amorphous TaB2 with one Ta atom replaced by Au, sample mean, one value per site by RPBE on r2SCAN geometries (remark: not checked against measurements; a learned potential made the glass; some hops end in hardly any well; some hops differ from the host atom's; only 2 sites gave a value; sites were chosen for an easy hop of the host's atom) => Q − Q_self for the vacancy hop, with Ta as the self-diffusing atom (barrier difference less binding) -2.24 eV